Calculated properties

ZnCuSrGe2(100) surface [P4/nmm], 8.6 Å thin film by r2SCAN+SOC -> surface energy per unit area 0.86 J m-2
Rh3Ru(100) surface [I4/mmm], 7.5 Å thin film by DFT-PBEsol -> surface energy per unit area 3.03 J m-2